MgNb$_2$O$_6$ (space group R3, No. 146) / r2SCAN meta-GGA / shear modulus G 56 GPa / Young's modulus of elasticity 145 GPa
BPZr$_2$ (space group P6$_3$/mmc, No. 194) / DFT (PBEsol) / shear modulus G 97 GPa / Young's modulus of elasticity 241 GPa
AlPSi$_2$ (space group R3m, No. 160) / r2SCAN+rVV10 / shear modulus G 58 GPa / Young's modulus of elasticity 144 GPa
Ba$_6$O$_{21}$SbTlZr$_6$ (space group R$\bar{3}$, No. 148) / r2SCAN meta-GGA / shear modulus G 99 GPa / Young's modulus of elasticity 247 GPa
MgSnTe$_4$Tl$_2$ (space group I$\bar{4}$2m, No. 121) / r2SCAN+rVV10 / shear modulus G 15 GPa / Young's modulus of elasticity 37 GPa
Au$_3$MoTe$_3$ (space group Pm, No. 6) / DFT (PBEsol) / shear modulus G 19 GPa / Young's modulus of elasticity 52 GPa
AlO$_4$Sb (space group P2/c, No. 13) / r2SCAN meta-GGA / shear modulus G 130 GPa / Young's modulus of elasticity 327 GPa
Fe$_{16}$Ga$_7$Sc$_6$Si (space group Fm$\bar{3}$m, No. 225) / r2SCAN meta-GGA / shear modulus G 44 GPa / Young's modulus of elasticity 116 GPa